reaction Ru(acac)3* → Ru(CH3C(O)CHC(CH2)O)(acac)2* + H* on Ru(0001) precovered with 5.7 NH per nm², 1.59 nm² cell, acac: acetylacetonate by RPBE//rev-vdW-DF2 => energy of the activated complex relative to the reactant in the gas phase 2.72 eV, transition-state energy relative to that on the clean surface, both referenced to the gas phase 1.43 eV
reaction Mo((CH3)3CN)2(N(CH3)2)2* → Mo((CH3)3CN)(N(CH3)2)2* + (CH3)3CN* on Mo(110) precovered with 9.1 NH per nm², A = 1.75 nm² by optB88-vdW//rev-vdW-DF2 (remark: the same calculation in rev-vdW-DF2 missed its lab check on clean surfaces' barriers; the layer rearranges into a higher form than its reference, and a lower one may exist) => energy of the activated complex relative to the reactant in the gas phase 0.24 eV